Formula; Case; Method; Remark; Result
rutile TiO2(110) after chlorination to a terminal Cl density of 2.6/nm² and a bridging Cl density of 2.6/nm²; etch step *TiCl + HCl(g) → *TiCl-Cl + H (on 1 O) (HCl splitting its H-Cl bond), 1.15 nm² supercell; HSE06-D3(BJ)//r2SCAN+rVV10; "not checked against measurements; a higher saddle may lie on the way; includes the strain of a crowded layer; sensitive to the slab's thickness; the saddle covers only a later part of the step"; "activation barrier (from the adsorbed state) 0.13 eV; transition-state energy (relative to the separated reactants) -0.56 eV; overall barrier (largest rise from any state to a later one) 0.13 eV"
a-Al2O3 with an OH site density of 7.2 sites/nm²; reaction O-H* + SiMe2(tBu)(NMe2) → O-SiMe2(tBu)* + HNMe2 (SiMe2(tBu)(NMe2) = (tert-butyl)(dimethylamino)dimethylsilane), surface cell area 1.11 nm²; ωB97M-V//r2SCAN+rVV10; "r2SCAN+rVV10 missed its lab check on barriers; one patch of a glass that a learned potential made; the saddle may be that of another motion; the slab has a lower form"; "activation barrier (from the adsorbed state) 1.17 eV; transition-state energy (relative to the separated reactants) 0.07 eV"
otherwise H-covered Si(001)-2×1; "reaction SiH4(g) → SiH3* + H* (dissociative adsorption; SiH3 goes to the Ge atom and H to the Si atom) at the two atoms of one dimer (bare Si and bare Ge), 2.36 nm² cell"; ωB97M-V//r2SCAN+rVV10; r2SCAN+rVV10 missed its lab check on barriers; "activation barrier (from the adsorbed state) 0.44 eV; transition-state energy (relative to the separated reactants) 0.02 eV; reverse barrier 2.25 eV; overall barrier (largest rise from any state to a later one) 0.44 eV"
amino-functionalized HfO2(001) (monoclinic phase, μ-NH2 coverage 3.8/nm², μ-OH coverage 3.8/nm²); "reaction BuSH → SBu* + H* (by S-H scission; BuSH = butanethiol), surface cell area 1.06 nm²"; rev-vdW-DF2//r2SCAN+rVV10; "r2SCAN+rVV10 missed its lab check on barriers; the slab has a lower form"; "activation barrier (from the adsorbed state) 0.29 eV; transition-state energy (relative to the separated reactants) -0.41 eV"
OH-terminated SiO2(101) (α-cristobalite, single silanols, 4.9 OH nm⁻²); "etch step (*O)3GeF + HF(g) + H2O(g) → (*O)2GeF2 + *OH + H2O(g) (HF breaking the Ge-O back bond, with H2O as the proton's relay; Ge in place of the reacting Si atom), cell area 1.63 nm²"; HSE06-D3(BJ)//r2SCAN+rVV10; "r2SCAN+rVV10 missed its lab check on barriers; a barrierless path may exist; a higher saddle may lie on the way; a lower path may exist; the saddle covers only a later part of the step"; "activation barrier (from the adsorbed state) 1.08 eV; transition-state energy (relative to the separated reactants) -0.24 eV"
Si(110) surface with all other surface sites capped by H; "reaction GeH3* + H* → GeH2* + H2(g) (elimination from an adsorbed fragment; the group's H leaves with the other site's H) at two bonded surface atoms (Si-GeH3 and Si-H), 1.25 nm² supercell"; HSE06-D3(BJ)//r2SCAN+rVV10; "not checked against measurements; may be too high, as the path was followed without spin"; "activation barrier 2.36 eV; overall barrier (largest rise from any state to a later one, desorption included) 2.41 eV"
NiAl(110) with 1.1 Br per nm² on its terrace; etch step *Al + *Br → AlBr(g) (the Al is an adatom, and takes Br from the terrace), 0.92 nm² cell; rev-vdW-DF2//r2SCAN+rVV10; "not checked against measurements; a higher saddle may lie on the way"; "activation barrier 0.05 eV; reverse barrier (from the adsorbed products) 0.97 eV; overall barrier (largest rise from any state to a later one, desorption included) 2.33 eV"
a-Si3N4 with 4.3 NH2/nm² and 4.3 NH/nm²; etch step (*N)2(*NH)Si(NH2) + HF(g) + HF(g) → (*N)(*NH)SiF(NH2) + *NH + HF(g) (HF breaking the Si-N back bond (to *N), with a second HF as the proton's relay), reacting Si initially has N nearest neighbors at 1.71, 1.71, 1.81 and 1.85 Å and loses its bond to the one at 1.81 Å, 1.16 nm² cell; RPBE//r2SCAN+rVV10; "r2SCAN+rVV10 missed its lab check on barriers; a higher saddle may lie on the way; a lower adsorbed state, with the proton already passed, may exist; a proton is already shared or passed in the adsorbed state; its edge-sharing tetrahedra may be unusually reactive; one patch of a glass that a learned potential made; one site of one small amorphous model; the surface is metastable, as it has a lower form"; activation barrier (from the adsorbed state) 1.54 eV
Cu2O(100) with 5.6 bridging OH per 100 Å² (model for the native oxide on copper); reaction Hf(MeCp)2Me(OMe) → Hf(MeCp)2(OMe)* + Me* (Hf(MeCp)2Me(OMe) = methoxo(methyl)bis(methylcyclopentadienyl)hafnium), surface cell area 1.43 nm²; rev-vdW-DF2//r2SCAN+rVV10; r2SCAN+rVV10 missed its lab check on barriers; "activation barrier (from the adsorbed state) 1.23 eV; transition-state energy (relative to the separated reactants) 0.30 eV"
clean (111) surface of copper; "reaction C11H19O2* + H2O → Hthd + OH* at a full inhibitor layer of 2,2,6,6-tetramethyl-3,5-heptanedione (enol) (bound by Hthd → C11H19O2* + ½ H2; 1.3 per nm²), surface cell area 1.48 nm²"; optB88-vdW//r2SCAN+rVV10; "r2SCAN+rVV10 missed its lab check on layers' densities and losses; includes a rearrangement of the surface"; activation barrier (from the adsorbed state) 0.40 eV
clean TiN(100); reaction Si2Cl6 → Si(SiCl3)Cl2* + Cl*, surface cell area 1.16 nm²; rev-vdW-DF2//r2SCAN+rVV10; "r2SCAN+rVV10 missed its lab check on barriers; a lower path may exist; an unconfirmed saddle; the adsorbed molecule has a nearly broken bond"; activation barrier (from the adsorbed state) 0.23 eV
Ge(001) 2×1 surface without co-adsorbates; "reaction C2H5* → H* + C2H4(g) (β-hydride elimination; the group's β H atom goes to a surface Ge atom that is two bonds from its site) at the two atoms of one dimer (Ge-C2H5 and Ge-H), 2.56 nm² supercell"; RPBE//r2SCAN+rVV10; not checked against measurements; "activation barrier 1.72 eV; reverse barrier (from the adsorbed products) 0.41 eV; overall barrier (largest rise from any state to a later one, desorption included) 1.72 eV"
PSG with a cation fraction P/(P + Si) of 1/9 (model Si32P4O74); reaction P-O + H2 → P-H + H-O of one molecule with one P-O bond, reaction at the bond whose TS lies lowest of those examined; r2SCAN on r2SCAN+rVV10 geometries; "barely checked against measurements; the glass is a bond-switching model; probably about 0.2 eV too low, to judge by coupled cluster on molecules; a higher saddle may lie on the way; the H passes by way of another atom"; activation barrier (from the molecule's lowest state beside the bond) 2.09 eV
clean (110) surface of molybdenum; reaction ZnEt2 → ZnEt* + Et* (ZnEt2 = diethylzinc), surface cell area 1.12 nm²; rev-vdW-DF2//r2SCAN+rVV10; "r2SCAN+rVV10 missed its lab check on barriers; the saddle may be that of another motion"; "activation barrier (from the adsorbed state) 0.02 eV; transition-state energy (relative to the separated reactants) -1.66 eV"
wurtzite CoO(0001) with 5.7 bridging OH per nm² (a model of cobalt's native oxide); reaction pyridine → C5H4N* + H* (by C-H scission), 1.40 nm² cell; HSE06-D3(BJ)//r2SCAN+rVV10; "r2SCAN+rVV10 missed its lab check on barriers; a lower path may exist; includes a rearrangement of the surface; other bonds change too"; activation barrier (from the adsorbed state) 1.13 eV
H/Si(001)-(2×1), H-covered everywhere but the reaction site; "reaction Ge2H6(g) → GeH3* + GeH3* (dissociative adsorption; GeH3 goes to the Si atom and GeH3 to the P atom) at the two atoms of one dimer (bare Si and bare P), 2.36 nm² supercell"; rev-vdW-DF2//r2SCAN+rVV10; r2SCAN+rVV10 missed its lab check on barriers; "activation barrier (from the adsorbed state) 0.54 eV; transition-state energy (relative to the separated reactants) 0.13 eV; reverse barrier 0.92 eV; overall barrier (largest rise from any state to a later one) 0.54 eV"
clean (110) surface of tungsten; "reaction triazole → C2H2N3* + H* (by N-H scission; triazole = 1,2,4-triazole), surface cell area 1.13 nm²"; rev-vdW-DF2//r2SCAN+rVV10; r2SCAN+rVV10 missed its lab check on barriers; "activation barrier (from the adsorbed state) 1.17 eV; transition-state energy (relative to the separated reactants) -1.01 eV"
AlN(0001) surface terminated by NH2 on three quarters of the top Al and by NH3 on the remaining quarter; reaction N-H* + Mo(NtBu)2(NMe2)2 → N-Mo(NtBu)2(NMe2)* + HNMe2 (Mo(NtBu)2(NMe2)2 = bis(tert-butylimido)bis(dimethylamido)molybdenum), surface cell area 1.00 nm²; optB88-vdW//r2SCAN+rVV10; "r2SCAN+rVV10 missed its lab check on barriers; a lower path may exist; crowded by its periodic images; the polar slab has an unscreened field"; activation barrier (from the adsorbed state) 1.35 eV
bare TiC(100); reaction SiMe3(NMe2) → SiMe3* + NMe2* (SiMe3(NMe2) = (dimethylamino)trimethylsilane), 1.21 nm² cell; RPBE//r2SCAN+rVV10; r2SCAN+rVV10 missed its lab check on barriers; "activation barrier (from the adsorbed state) 1.74 eV; transition-state energy (relative to the separated reactants) 2.34 eV"
otherwise H-covered 4H-SiC(11-20); "reaction SiH2Cl2(g) → SiHCl2* + H* (dissociative adsorption; SiHCl2 goes to the C atom and H to the Si atom) at two bonded surface atoms (bare Si and bare C), 1.07 nm² cell"; rev-vdW-DF2//r2SCAN+rVV10; r2SCAN+rVV10 missed its lab check on barriers; "activation barrier (from the adsorbed state) 0.14 eV; transition-state energy (relative to the separated reactants) -0.32 eV; reverse barrier 2.00 eV; overall barrier (largest rise from any state to a later one) 0.14 eV"
clean, fully strained Si0.75Ge0.25(001)-2×1, lattice-matched in plane to Si (strain −1.0%); reaction Si2H6(g) → Si2H5* + H* (dissociative adsorption) at the two atoms of one dimer (bare Ge and bare Ge), 2.36 nm² supercell; HSE06-D3(BJ)//r2SCAN+rVV10; "r2SCAN+rVV10 missed its lab check on barriers; one random arrangement of the alloy"; "activation barrier (from the adsorbed state) 0.60 eV; transition-state energy (relative to the separated reactants) -0.15 eV; reverse barrier 1.92 eV; overall barrier (largest rise from any state to a later one) 0.60 eV"
a-InGaZnO4 with an OH site density of 6.9 sites/nm²; reaction OH* + BuSH → SBu* + H2O (BuSH = butanethiol), surface cell area 1.16 nm²; ωB97M-V//r2SCAN+rVV10; "r2SCAN+rVV10 missed its lab check on barriers; one patch of a glass that a learned potential made; the slab has a lower form"; "activation barrier (from the adsorbed state) 0.41 eV; transition-state energy (relative to the separated reactants) -0.53 eV"
GaAs(110) surface without adsorbates; "reaction Mg(C5H5)2(g) → MgC5H5* + C5H5* (dissociative adsorption; MgC5H5 goes to the Ga atom and C5H5 to the As atom) at two top atoms that surface each other across a trough (bare Ga and bare As), 1.35 nm² supercell"; HSE06-D3(BJ)//r2SCAN+rVV10; "r2SCAN+rVV10 missed its lab check on barriers; a lower path may exist"; "activation barrier (from an intermediate) 2.54 eV; transition-state energy (relative to the separated reactants) 1.23 eV; reverse barrier 0.70 eV; overall barrier (largest rise from any state to a later one) 2.54 eV"